Computed values

Task: estimate the DFT (PBE) result for Cd2InGa3O8 [R-3m].
Answer: formation energy per atom -1.56 eV atom⁻¹

Q: What does DFT (PBEsol) give for VTiZrN₃ [P3m1]?
A: The formation energy per atom is -1.65 eV atom⁻¹.

Q: What does MACE-MPA-0 (machine-learned potential) give for RuLaBa₂O₆ [R3̄]?
A: The formation energy per atom is -2.52 eV atom⁻¹.

Task: estimate the r2SCAN meta-GGA result for MgF2 [Pa-3].
Answer: formation energy per atom -3.82 eV atom⁻¹
As measured, MgF2 (sellaite, P42/mnm) has a formation enthalpy of -1124.2 kJ/mol (298.15 K).

Q: What does DFT (PBEsol) give for In2SeS [Pmn21]?
A: The formation energy per atom is -0.50 eV atom⁻¹.

Task: estimate the r2SCAN+D3(BJ) result for a freestanding sheet of ordered In₀.₅Ga₀.₅S₀.₅Se₀.₅ [Cm] (layer number N = 1).
Answer: formation energy per atom -0.65 eV atom⁻¹

Task: estimate the DFT (PBEsol) result for zinc aluminate [Cmcm].
Answer: formation energy per atom -2.57 eV atom⁻¹
Experimentally, ZnAl2O4 (gahnite, Fd-3m) has a formation enthalpy of -493.6 kcal/mol (298 K).

Q: What does DFT (PBE) give for a freestanding sheet of PtMnSe₄?
A: The formation energy per atom is -0.41 eV atom⁻¹.